Computed values

Task: estimate the PET-OMat-S (machine-learned potential) result for orthorhombic Cr$_{2}$Ir$_{3}$Rh$_{9}$Pd$_{2}$ [Fmm2, no. 42].
Answer: formation energy from the elements -0.05 eV atom⁻¹